Computed values

[scalar-relativistic r²SCAN] neutral Ca atom interacting with a neutral Ba atom in vacuum, lowest-energy state found, separate α and β spatial orbitals (remark: spin-contaminated, so the true ground state's may differ): excess of α over β electrons at an interatomic distance of 0.3 Å = 0.00, excess of α over β electrons at an interatomic distance of 0.35 Å = 2, excess of α over β electrons at an interatomic distance of 0.45 Å = 0.00, excess of α over β electrons at an interatomic distance of 0.5 Å = 0.00, excess of α over β electrons at an interatomic distance of 1.5 Å = 2, excess of α over β electrons at an interatomic distance of 2.6 Å = 2